[HSE12s] A7 P [R-3m, #166], -3% biaxial strain parallel to (0001), zero out-of-plane strain: electronic DOS in a window of about ±0.2 eV centered on the Fermi energy = 0.168 states/eV per atom, average Fermi velocity = 7.974 10⁵ m/s
[GGA-PBEsol] LaLiF4 [P4/mmm, #123] (remark: doubtful: the cell is unstable against strain in DFT): c11 = 136.6 GPa, c12 = 50.43 GPa, c13 = 23.30 GPa, c33 = 118.2 GPa, c44 = -337.0 GPa
[GGA-PBEsol] Mg3Cu2Cd2P4 [P-3m1]: electronic DOS in a window of about ±0.4 eV centered on the Fermi energy = 0.080 states/eV per atom
[r2SCAN+D3(BJ)] GaSCl [R3m, #160]: calculated direct band gap = 3.166 eV
[r²SCAN] Pb3Sc4O9 [R3, #146]: conduction-band effective mass = 0.46 m0
[HSE] Hf6Co4Cu5Au [Amm2, #38], -1.6% uniaxial strain parallel to [001]: V/N = 16 Å3/atom
[rMGGAC] KNaMnH6 [P4_2/mmc, #131]: maximum atom-resolved spin moment = 3.151 Bohr magnetons
[GGA-PBEsol] WRu2Co [R-3m]: V/N = 13 Å3/atom
[LAK] HfPt2S6 [P-31m]: harmonic mean of the directional hole effective masses = 0.723 m0
[HSE06+D3] C8H6Te2 [P2_1/c, #14]: calculated band gap = 2.8 eV
[r²SCAN] CaLaAlS4 [P2_1/m, #11]: E_f = -2.0 eV/atom
[r2SCAN0] WO3 [Pm-3m]: calculated direct band gap = 3.806 eV; vs experimental value: WO3 (P21/c): smallest direct gap = 3.5 eV (direct optical gap, photoelectrochemical)
[r2SCAN+SOC] Ti4AuTl3 [P4/mmm, #123]: electronic DOS in a window of about ±0.2 eV centered on the Fermi energy = 0.836 states/eV per atom
[GGA-PBEsol] ramsdellite TiO2 [Pnma, #62]: harmonic mean of the directional hole effective masses = 1.801 m0; vs experimental value: TiO2 (anatase, I41/amd): hole mass = 0.8 m_e
[HSE] Ta2Mo5 [C2/m], on the lattice of V2Mo5: bulk modulus B = 376 GPa
[HSE] Ca4Zn2N2BiSb [I4/mmm, #139]: electronic DOS in a window of about ±0.4 eV centered on the Fermi energy = 0.083 states/eV per atom
[SevenNet-l3i5 (machine-learned potential)] Ti5S4Se6 [Cm, #8], Cm configuration, 47% heteroatomic pairs (remark: doubtful: it includes the strain energy of another functional's geometry): E_f = -1.2 eV/atom
[GGA-PBEsol] Pd8SeS [P-4, #81], -0.8% uniaxial strain parallel to [100]: V/N = 15 Å3/atom
[evGW0@PBEsol] K4NiPdTe4 [C2/m]: calculated direct band gap = 1.105 eV
[r2SCAN+rVV10] MnSi6 [Cmcm, #63], at the lattice parameters of MnAl6: electronic DOS in a window of about ±0.4 eV centered on the Fermi energy = 0.461 states/eV per atom, spin polarization P close to the Fermi level = 2.63 %, maximum atom-resolved spin moment = 2.776 Bohr magnetons
[GGA-PBEsol] CdSbS2Cl [C2/m]: isotropic aggregate V_S = 2.051 km/s, Θ_D (elastic) = 238.9 K
[GGA-PBEsol] Ti2NbNi3Cu3Al3 [Imm2, #44]: electronic DOS in a window of about ±0.4 eV centered on the Fermi energy = 0.389 states/eV per atom
[r²SCAN] ScNb3C2P2 [P3m1, #156], -0.5% uniaxial strain parallel to [1-100]: cell parameter a = 3.292 Å, c-axis length = 11.85 Å, calculated density = 6.098 g/cm^3, average nearest-neighbor distance = 2.320 Å, minimum first-shell coordination distance d_min of Nb = 2.225 Å, longest Nb–neighbour distance in the first coordination sphere = 2.254 Å
[v2-sregTM] Fe2PtAu3Ir2 [Pmmm, #47], biaxial ε_∥ = +1.6%, (010) plane: net spin moment = 1.1 μB per atom